At the r2SCAN+rVV10, averaged at 300 K level, Cd3PCl3 in P-3m1 shows a mean hole mass of 22.26 mₑ.

According to r2SCAN+rVV10, averaged at 300 K, Li4CuCl5 in P63mc has a mean hole mass of 2.48 mₑ.

According to r2SCAN+rVV10, averaged at 300 K, alpha-mercurous molybdate has a mean hole mass of 0.88 mₑ.

At the r2SCAN+rVV10, averaged at 300 K level, KCdGeAs2 in P-1 shows a mean hole mass of 0.90 mₑ.

According to a calculation of effective masses (r2SCAN on HSE06's structure, without spin-orbit coupling), RbYO2 in P63/mmc has a mean hole mass of 3.95 mₑ, a density-of-states mass of the electrons of 1.43 mₑ, an electron mass in the lightest direction of 0.63 mₑ, an electron mass in the heaviest direction of 0.68 mₑ, an electrons' distance to the next band at their edge of 0.95 eV and a density-of-states mass of the holes of 11.47 mₑ.

According to a calculation of effective masses (r2SCAN on HSE06's structure, without spin-orbit coupling), zinc tin nitride in Pmc21 has a mean hole mass of 1.30 mₑ, a density-of-states mass of the electrons of 0.08 mₑ, an electron mass in the lightest direction of 0.08 mₑ, an electron mass in the heaviest direction of 0.09 mₑ, an electrons' distance to the next band at their edge of 2.58 eV and a density-of-states mass of the holes of 1.67 mₑ.

At the r2SCAN+rVV10, averaged at 300 K level, CaHgBr4 in C2/m shows a mean hole mass of 2.03 mₑ.

At the r2SCAN, averaged at 300 K level, indium antimonate in Cmmm shows a mean hole mass of 1.72 mₑ.

Measurements on SnSe (orthorhombic, Pnma) find a hole mass of 0.15 m_e (density-of-states). According to r2SCAN, averaged at 300 K, beta-SnSe in Cmcm has a mean hole mass of 0.12 mₑ.

At the a calculation of effective masses (r2SCAN on HSE06's structure, without spin-orbit coupling) level, ordered Sn0.5Si0.5O2 in Cmmm shows a mean hole mass of 1.48 mₑ, a density-of-states mass of the electrons of 0.31 mₑ, an electron mass in the lightest direction of 0.28 mₑ, an electron mass in the heaviest direction of 0.33 mₑ, an electrons' distance to the next band at their edge of 3.74 eV and a density-of-states mass of the holes of 1.43 mₑ.

At the r2SCAN, averaged at 300 K level, FeRuP8 in C2 shows a mean hole mass of 0.571 mₑ.

At the r2SCAN+U, averaged at 300 K level, Cu2NiSiO5 in C2/m shows a mean hole mass of 2.38 mₑ.